Simulation summary

With RPBE + Boltzmann transport, we obtain for Re2C (P63/mmc) (remark: the same calculation in r2SCAN missed its lab check) an a-axis electron mean free path at 295 K, ρλ/ρph of 13.8 nm, an electron mean free path λ along c at 295 K, from the ρλ product and the phonon-limited resistivity of 14.6 nm, an a-axis electron mean free path at 295 K (current-weighted average) of 14.1 nm and an electron mean free path along [001], weighted by contribution to the current, at 295 K of 15.4 nm. Calculations on L10 ZnPt with PBEsol + Boltzmann transport (remark: the same calculation in r2SCAN missed its lab check) yield an a-axis electron mean free path at 295 K, ρλ/ρph of 36.0 nm, an electron mean free path λ along c at 295 K, from the ρλ product and the phonon-limited resistivity of 33.4 nm, an a-axis electron mean free path at 295 K (current-weighted average) of 38.1 nm and an electron mean free path along [001], weighted by contribution to the current, at 295 K of 36.2 nm. Calculations on anti-post-perovskite V3PN with PBEsol + Boltzmann transport (remark: the same calculation in r2SCAN missed its lab check; the phonons aren't converged; the mean free path is too short for Boltzmann transport to be reliable) yield an a-axis electron mean free path at 295 K, ρλ/ρph of 1.15 nm, an EMFP at 295 K, ∥ b (ρλ product / phonon-limited resistivity) of 1.43 nm, an electron mean free path λ along c at 295 K, from the ρλ product and the phonon-limited resistivity of 1.50 nm, an a-axis electron mean free path at 295 K (current-weighted average) of 1.47 nm, a current-weighted electron MFP along b at 295 K of 1.64 nm and an electron mean free path along [001], weighted by contribution to the current, at 295 K of 1.73 nm. Calculations on AlTa2C MAX phase (P63/mmc) with RPBE + Boltzmann transport (remark: the same calculation in r2SCAN missed its lab check) yield an a-axis electron mean free path at 295 K, ρλ/ρph of 9.54 nm, an electron mean free path λ along c at 295 K, from the ρλ product and the phonon-limited resistivity of 8.21 nm, an a-axis electron mean free path at 295 K (current-weighted average) of 10.6 nm and an electron mean free path along [001], weighted by contribution to the current, at 295 K of 8.91 nm. Calculations on β-molybdenum monoboride with PBEsol + Boltzmann transport (remark: the same calculation in r2SCAN missed its lab check) yield an a-axis electron mean free path at 295 K, ρλ/ρph of 5.74 nm, an EMFP at 295 K, ∥ b (ρλ product / phonon-limited resistivity) of 6.40 nm, an electron mean free path λ along c at 295 K, from the ρλ product and the phonon-limited resistivity of 5.44 nm, an a-axis electron mean free path at 295 K (current-weighted average) of 6.19 nm, a current-weighted electron MFP along b at 295 K of 7.12 nm and an electron mean free path along [001], weighted by contribution to the current, at 295 K of 6.46 nm. With r2SCAN + SOC + Boltzmann transport, we obtain for L11 PtCu (R-3m) (remark: the same calculation in r2SCAN missed its lab check) an a-axis electron mean free path at 295 K, ρλ/ρph of 20.3 nm, an electron mean free path λ along c at 295 K, from the ρλ product and the phonon-limited resistivity of 27.3 nm, an a-axis electron mean free path at 295 K (current-weighted average) of 21.9 nm and an electron mean free path along [001], weighted by contribution to the current, at 295 K of 27.8 nm. Calculations on CrB-type niobium monoboride (Cmcm) with r2SCAN + SOC + Boltzmann transport (remark: the same calculation in r2SCAN missed its lab check) yield an a-axis electron mean free path at 295 K, ρλ/ρph of 15.1 nm, an EMFP at 295 K, ∥ b (ρλ product / phonon-limited resistivity) of 14.7 nm, an electron mean free path λ along c at 295 K, from the ρλ product and the phonon-limited resistivity of 15.1 nm, an a-axis electron mean free path at 295 K (current-weighted average) of 16.6 nm, a current-weighted electron MFP along b at 295 K of 16.1 nm and an electron mean free path along [001], weighted by contribution to the current, at 295 K of 16.4 nm. Calculations on ScRh3 (Pm-3m) with PBEsol + Boltzmann transport (remark: the same calculation in r2SCAN missed its lab check) yield an electron mean free path λ at 295 K, from the ρλ product and the phonon-limited resistivity of 5.13 nm and an electronic mean free path at 295 K, weighted by contribution to the current of 6.38 nm. Calculations on Pd2Nb (Immm) with RPBE + Boltzmann transport (remark: the same calculation in r2SCAN missed its lab check) yield an a-axis electron mean free path at 295 K, ρλ/ρph of 5.64 nm, an EMFP at 295 K, ∥ b (ρλ product / phonon-limited resistivity) of 7.08 nm, an electron mean free path λ along c at 295 K, from the ρλ product and the phonon-limited resistivity of 7.05 nm, an a-axis electron mean free path at 295 K (current-weighted average) of 7.04 nm, a current-weighted electron MFP along b at 295 K of 7.55 nm and an electron mean free path along [001], weighted by contribution to the current, at 295 K of 8.12 nm. With r2SCAN + Boltzmann transport, we obtain for Ag2SrGe2 (I4/mmm) (remark: this method missed its lab check) an a-axis electron mean free path at 295 K, ρλ/ρph of 11.9 nm, an electron mean free path λ along c at 295 K, from the ρλ product and the phonon-limited resistivity of 13.3 nm, an a-axis electron mean free path at 295 K (current-weighted average) of 12.6 nm and an electron mean free path along [001], weighted by contribution to the current, at 295 K of 13.6 nm. Calculations on γ-CuTi with r2SCAN + Boltzmann transport (remark: this method missed its lab check) yield an a-axis electron mean free path at 295 K, ρλ/ρph of 6.01 nm, an electron mean free path λ along c at 295 K, from the ρλ product and the phonon-limited resistivity of 6.24 nm, an a-axis electron mean free path at 295 K (current-weighted average) of 6.38 nm and an electron mean free path along [001], weighted by contribution to the current, at 295 K of 6.29 nm. Calculations on InHfCu2 (Fm-3m) with r2SCAN + SOC + Boltzmann transport (remark: the same calculation in r2SCAN missed its lab check) yield an electron mean free path λ at 295 K, from the ρλ product and the phonon-limited resistivity of 9.60 nm and an electronic mean free path at 295 K, weighted by contribution to the current of 9.80 nm. Calculations on fcc lithium metal with RPBE + Boltzmann transport yield an electron mean free path λ at 295 K, from the ρλ product and the phonon-limited resistivity of 10.6 nm and an electronic mean free path at 295 K, weighted by contribution to the current of 11.4 nm. With r2SCAN + Boltzmann transport, we obtain for Rh2P (Fm-3m) (remark: this method missed its lab check) an electron mean free path λ at 295 K, from the ρλ product and the phonon-limited resistivity of 24.8 nm and an electronic mean free path at 295 K, weighted by contribution to the current of 25.3 nm. Calculations on Heusler InCu2Lu with r2SCAN + Boltzmann transport (remark: this method missed its lab check) yield an electron mean free path λ at 295 K, from the ρλ product and the phonon-limited resistivity of 9.81 nm and an electronic mean free path at 295 K, weighted by contribution to the current of 10.6 nm. With r2SCAN + Boltzmann transport, we obtain for Heusler AlHfCu2 (remark: this method missed its lab check) an electron mean free path λ at 295 K, from the ρλ product and the phonon-limited resistivity of 9.17 nm and an electronic mean free path at 295 K, weighted by contribution to the current of 9.31 nm.